Calculated properties

## GeLiZr [P4/nmm, tetragonal]
DFT (r2SCAN) results
formation energy: -0.67 eV per atom

## CaMgSn [F-43m, cubic]
hybrid DFT (HSE06) results
computed least direct gap: 1.79 eV

## GaNaSe<sub>2</sub> [I-42d, tetragonal]
DFT (PBE) results
volume: 27.6 Å³ per atom

## AuMn<sub>2</sub> [I4/mmm, tetragonal]
DFT (r2SCAN) results
density: 10.88 g/cm³
cohesive energy: 3.64 eV/atom
states at Fermi level: 0.245 per eV per atom